Calculated properties

According to PBEsol on r²SCAN+rVV10 geometries, a ferroelectric Pca2_1 ZrO2(111) film sandwiched between Ru(0001) electrodes under short-circuit conditions (6 cation planes thick, hcp Ru strained to fit the film, abrupt single-domain model, polarization counted from cubic fluorite, with 1/2 O removed and 1/2 N added for each outermost cation at its top interface, polarized away from the top interface) (remark: not checked against measurements; includes any change in the interface's reconstruction) has an energy change from the stoichiometric interface (relative to O2 and N2 at 0 K, uncorrected) of 2.05 eV per O replaced.